Simulation summary

MgGa<sub>2</sub>GeN<sub>4</sub> (I-42m) was studied in r2SCAN with independent particles and G0W0's gap, where its Abbe number equals 29.2, its spread of the onset of absorption between polarisations equals 0.05 eV, its electronic permittivity by independent particles equals 4.60, its limiting solar efficiency of a film 500 nm thick equals 0.2 % and its absorption coefficient at 589 nm equals 0.00 per μm.
Mg<sub>3</sub>Te<sub>2</sub>Se (Cc) was studied in an independent-particle absorption spectrum (r2SCAN, shifted to G0W0's gap), where its Abbe number equals 19.7, its photon energy at which absorption reaches 1 per μm equals 4.12 eV, its long-wave birefringence by independent particles equals 0.003, its spread of the onset of absorption between polarisations equals 0.12 eV, its long-wave refractive index by independent particles equals 2.12 and its electronic permittivity by independent particles equals 4.49.
orthorhombic LaGaO<sub>3</sub> was studied in r2SCAN with independent particles and HSE06's gap, where its Abbe number equals 43.5, its spread of the onset of absorption between polarisations equals 0.10 eV, its electronic permittivity by independent particles equals 4.24, its limiting solar efficiency of a film 500 nm thick equals 0.0 % and its absorption coefficient at 589 nm equals 0.00 per μm.
Bi2Ge3O9 (P63/m) was studied in r2SCAN with independent particles and HSE06's gap, where its Abbe number equals 33.3, its spread of the onset of absorption between polarisations equals 0.11 eV, its electronic permittivity by independent particles equals 3.50, its limiting solar efficiency of a film 500 nm thick equals 0.0 % and its absorption coefficient at 589 nm equals 0.00 per μm.
As measured, MgS (Fm-3m) has an electronic permittivity of 5.11 (rock-salt). rock-salt MgS (Fm-3m) was studied in r2SCAN with independent particles and HSE06's gap, where its Abbe number equals 24.1, its spread of the onset of absorption between polarisations equals 0.00 eV, its electronic permittivity by independent particles equals 5.05, its limiting solar efficiency of a film 500 nm thick equals 0.0 % and its absorption coefficient at 589 nm equals 0.00 per μm.
ilmenite-type ZnMnO<sub>3</sub> was studied in r2SCAN with independent particles and HSE06's gap, where its Abbe number equals 13.3, its spread of the onset of absorption between polarisations equals 0.08 eV, its electronic permittivity by independent particles equals 5.91, its limiting solar efficiency of a film 30 nm thick equals 0.6 % and its absorption coefficient at 589 nm equals 0.00 per μm.
Within r2SCAN with independent particles and HSE06's gap, Ba<sub>2</sub>SeO<sub>5</sub> (I4mm) is found to have a Abbe number of 48.2, a spread of the onset of absorption between polarisations of 0.57 eV, an electronic permittivity by independent particles of 3.24, a limiting solar efficiency of a film 500 nm thick of 0.0 % and an absorption coefficient at 589 nm of 0.00 per μm.
Within r2SCAN+rVV10 with independent particles and HSE06's gap, Ca3Al2O6 (I4/mmm) is found to have a Abbe number of 51.1, a spread of the onset of absorption between polarisations of 0.54 eV, an electronic permittivity by independent particles of 3.20, a limiting solar efficiency of a film 500 nm thick of 0.0 % and an absorption coefficient at 589 nm of 0.00 per μm.
Within r2SCAN with independent particles and HSE06's gap, ordered Mg<sub>0.5</sub>Zn<sub>0.5</sub>O (P3m1) is found to have a Abbe number of 25.3, a spread of the onset of absorption between polarisations of 0.25 eV, an electronic permittivity by independent particles of 3.14, a limiting solar efficiency of a film 500 nm thick of 1.1 % and an absorption coefficient at 589 nm of 0.00 per μm.
Within r2SCAN with independent particles and HSE06's gap, clinopyroxene CaZnGe<sub>2</sub>O<sub>6</sub> is found to have a Abbe number of 47.2, a spread of the onset of absorption between polarisations of 0.34 eV, an electronic permittivity by independent particles of 3.22, a limiting solar efficiency of a film 500 nm thick of 0.0 % and an absorption coefficient at 589 nm of 0.00 per μm.
Within r2SCAN with independent particles and HSE06's gap, SrBi<sub>4</sub>Ti<sub>4</sub>O<sub>15</sub> (Cmc2<sub>1</sub>) is found to have a Abbe number of 23.8, a spread of the onset of absorption between polarisations of 0.14 eV, an electronic permittivity by independent particles of 5.32, a limiting solar efficiency of a film 500 nm thick of 0.0 % and an absorption coefficient at 589 nm of 0.00 per μm.
β-MgMoO4 (C2/m) was studied in r2SCAN with independent particles and HSE06's gap, where its Abbe number equals 32.3, its spread of the onset of absorption between polarisations equals 0.21 eV, its electronic permittivity by independent particles equals 3.66, its limiting solar efficiency of a film 500 nm thick equals 0.0 % and its absorption coefficient at 589 nm equals 0.00 per μm.
Within r2SCAN with independent particles and HSE06's gap, Cd<sub>2</sub>GeO<sub>4</sub> (R-3) is found to have a Abbe number of 17.4, a spread of the onset of absorption between polarisations of 0.03 eV, an electronic permittivity by independent particles of 3.19, a limiting solar efficiency of a film 500 nm thick of 2.6 % and an absorption coefficient at 589 nm of 0.00 per μm.
ordered BeTe<sub>0.6</sub>Se<sub>0.4</sub> (C2) was studied in r2SCAN with independent particles and HSE06's gap, where its Abbe number equals 17.6, its spread of the onset of absorption between polarisations equals 0.28 eV, its electronic permittivity by independent particles equals 6.40, its limiting solar efficiency of a film 500 nm thick equals 0.2 % and its absorption coefficient at 589 nm equals 0.00 per μm.
Ga<sub>4</sub>Al<sub>2</sub>O<sub>9</sub> (P-3c1) was studied in r2SCAN with independent particles and HSE06's gap, where its Abbe number equals 61.0, its spread of the onset of absorption between polarisations equals 0.06 eV, its electronic permittivity by independent particles equals 3.41, its limiting solar efficiency of a film 500 nm thick equals 0.0 % and its absorption coefficient at 589 nm equals 0.00 per μm.
Within r2SCAN with independent particles and HSE06's gap, Lu<sub>2</sub>TeO<sub>6</sub> (P4<sub>2</sub>/mnm) is found to have a Abbe number of 43.5, a spread of the onset of absorption between polarisations of 0.35 eV, an electronic permittivity by independent particles of 3.67, a limiting solar efficiency of a film 500 nm thick of 0.0 % and an absorption coefficient at 589 nm of 0.00 per μm.